Simulation summary

Q: What does DFT (PBEsol) give for C$_2$Ge$_3$La$_2$SiW$_4$ [I4mm] (uniaxially strained by +1.6% along [110])?
A: The electronic density of states near the Fermi level (within about 0.4 eV) is 0.453 states/eV per atom, the strain energy is 4.877 meV/atom and the uniaxial stress (tension positive) is 5.882 GPa.

Q: What does DFT (PBEsol) give for NbV3Pd8 [C2/m] (on the lattice of Ta3NbPd8) (remark: doubtful)?
A: The electronic density of states near the Fermi level (within about 0.4 eV) is 0.867 states/eV per atom, the spin polarisation of the electronic states near the Fermi level is 1.67 % and the largest on-site spin moment is 0.565 μB.

Q: What does DFT (PBEsol) give for CoNi3Ga4Ge4 [I-42m] (-1.2% uniaxial strain along [110])?
A: The electronic density of states near the Fermi level (within about 0.4 eV) is 0.488 states/eV per atom, the strain energy is 1.022 meV/atom and the uniaxial stress (tension positive) is -1.876 GPa.

Task: estimate the DFT (PBEsol) result for intermetallic V$_9$TiRe$_2$ [Cmmm].
Answer: electronic density of states near the Fermi level (within about 0.4 eV) 1.250 states/eV per atom, G$_{Hill}$ 60.37 GPa, isotropic Young's modulus in the Voigt–Reuss–Hill (VRH) scheme 166.0 GPa, frequency of the highest optical mode at Γ in the computed cell 299.2 1/cm, excess enthalpy over a mechanical mixture of P4/mmm V$_3$Re and P4/mmm V$_3$Ti -2.781 meV/atom and Poisson's ratio (Hill) 0.375

Task: estimate the rev-vdW-DF2 result for W$_5$RuN$_6$ (tungsten ruthenium nitride) [P-6m2].
Answer: electronic density of states near the Fermi level (within about 0.4 eV) 0.540 states/eV per atom

Task: estimate the HSEsol result for InAlTe$_2$ (indium aluminum telluride) [C2/m].
Answer: electronic density of states near the Fermi level (within about 0.4 eV) 0.178 states/eV per atom

Q: What does r²SCAN+D3(BJ) give for Lu6P3TeSe2 [C2/m]?
A: The electronic density of states near the Fermi level (within about 0.4 eV) is 0.297 states/eV per atom.

Task: estimate the DFT (PBEsol) result for SrLa2InN [P4/mmm].
Answer: electronic density of states near the Fermi level (within about 0.4 eV) 0.628 states/eV per atom

Q: What does optPBE-vdW give for OPt$_2$STe$_2$ [Cm]?
A: The electronic density of states near the Fermi level (within about 0.4 eV) is 0.303 states/eV per atom.

Task: estimate the DFT (PBEsol) result for LaRhC2 [Amm2] (remark: doubtful: it relaxed to a cell whose proportions differ from the given one's by over 8%).
Answer: electronic density of states near the Fermi level (within about 0.4 eV) 0.226 states/eV per atom and frequency of the highest optical mode at Γ in the computed cell 1404 1/cm

Task: estimate the DFT (PBEsol) result for intermetallic VIrRh$_2$ [P4/mmm].
Answer: electronic density of states near the Fermi level (within about 0.4 eV) 0.696 states/eV per atom, frequency of the highest optical mode at Γ in the computed cell 280.8 1/cm and excess enthalpy over a mechanical mixture of Pm-3m VIr$_3$ and Pm-3m VRh$_3$ -5.704 meV/atom

Task: estimate the rev-vdW-DF2 result for W$_2$ZnO$_4$ (tungsten zinc oxide) [Fd-3m] ((111) biaxial strain, ε = -2.25%).
Answer: electronic density of states near the Fermi level (within about 0.4 eV) 0.422 states/eV per atom

Q: What does r2SCAN meta-GGA give for Ge$_3$SSe$_2$Y$_6$ [C2/m]?
A: The electronic density of states near the Fermi level (within about 0.4 eV) is 0.216 states/eV per atom, the frequency of the highest optical mode at Γ in the computed cell is 220.5 1/cm and the excess enthalpy over a mechanical mixture of R-3m Y$_2$GeSe and R-3m Y$_2$GeS is 3.686 meV/atom.

Q: What does r2SCAN meta-GGA give for Sc5Nb2O12 [C2/m] (-1.5% biaxial strain in the (100) plane)?
A: The electronic density of states near the Fermi level (within about 0.4 eV) is 0.057 states/eV per atom, the strain energy is 4.582 meV/atom and the average in-plane normal stress (+ tensile, − compressive) is -4.423 GPa.

Q: What does HSE06 hybrid DFT give for intermetallic Rh$_{10}$ZnCd [I4/mmm]?
A: The electronic density of states near the Fermi level (within about 0.4 eV) is 0.806 states/eV per atom and the excess enthalpy over a mechanical mixture of P4/mmm Rh$_5$Zn and P4/mmm Rh$_5$Cd is 9.179 meV/atom.

Task: estimate the HSE03 result for intermetallic VPd$_3$ [Fmmm].
Answer: electronic density of states near the Fermi level (within about 0.4 eV) 0.491 states/eV per atom, spin polarisation of the electronic states near the Fermi level 10.93 % and largest on-site spin moment 2.305 μB